First-principles data

We ran SevenNet-0 (machine-learned potential) on triclinic Zn3CdSe4O12 (P-1) and found that its Hill-averaged shear modulus GH is 24.83 GPa, its Young's modulus E in the Hill approximation is 66.62 GPa, its maximum zone-centre vibrational frequency of the computational cell is 725.4 cm^-1, its excess enthalpy over a mechanical mixture of Pnma CdSeO3 and Pnma ZnSeO3 is 3.131 meV atom⁻¹, its ν (Hill average) is 0.342 and its longitudinal wave speed cL in a polycrystal is 4.386 km/s. We ran SevenNet-l3i5 (machine-learned potential) on orthorhombic MnFe2Ni5 (Cmmm) and found that its Hill-averaged shear modulus GH is 61.72 GPa, its Young's modulus E in the Hill approximation is 160.1 GPa and its ν (Hill average) is 0.297. When tetragonal tantalum phosphide (I4_1md) is calculated with r2SCAN+D3(BJ), the Hill-averaged shear modulus GH is 137.1 GPa, the Young's modulus E in the Hill approximation is 340.9 GPa, the elastic tensor component C11 is 405.3 GPa, the elastic tensor component C12 is 159.9 GPa, the elastic tensor component C13 is 135.4 GPa and the elastic tensor component C33 is 335.1 GPa. We ran MACE-MPA-0+D3(BJ) (machine-learned potential) on rhombohedral NaLiN2O6 (R-3) and found that its Hill-averaged shear modulus GH is 20.52 GPa, its Young's modulus E in the Hill approximation is 52.43 GPa, its maximum zone-centre vibrational frequency of the computational cell is 1353 cm^-1, its excess enthalpy over a mechanical mixture of R-3c NaNO3 and R-3c LiNO3 is 2.771 meV atom⁻¹, its ν (Hill average) is 0.278 and its longitudinal wave speed cL in a polycrystal is 5.403 km/s.